Task: estimate the DFT-PBEsol result for randomly distributed B_Si substitutional defects in moly disilicide (MoSi2) [I4/mmm] (3.2 per 100 lattice sites, or 5% of the Si sites).
Answer: r.m.s. atomic displacement √⟨u²⟩ relative to the lattice sites 0.04 angstrom and largest principal strain against the perfect crystal at equal volume (in any cell, uncertain by up to 2 points) 0.4 %

Q: What does DFT-PBEsol give for randomly distributed Re_Al substitutional defects in ReAl6 [Cmcm] (6.1 per 100 lattice sites, or 7% of the Al sites) (remark: the perfect host distorts too; many defects may have changed form on relaxing)?
A: The r.m.s. atomic displacement √⟨u²⟩ relative to the lattice sites is 0.22 angstrom and the largest principal strain against the perfect crystal at equal volume (in any cell, uncertain by up to 2 points) is 1.5 %.

Q: What does DFT-PBEsol give for randomly distributed Ti vacancies in titanium disilicide (TiSi2) [Fddd] (6.2 per 100 lattice sites, or 19% of the Ti sites)?
A: The r.m.s. atomic displacement √⟨u²⟩ relative to the lattice sites is 0.10 angstrom and the largest principal strain against the perfect crystal at equal volume (in any cell, uncertain by up to 2 points) is 0.6 %.

Task: estimate the DFT-PBEsol result for randomly distributed Ta vacancies in tantalum(IV) carbide (TaC) [Fm-3m] (2.9 per 100 lattice sites, or 6% of the Ta sites).
Answer: r.m.s. atomic displacement √⟨u²⟩ relative to the lattice sites 0.05 angstrom and largest principal strain against the perfect crystal at equal volume (in any cell, uncertain by up to 2 points) 0.1 %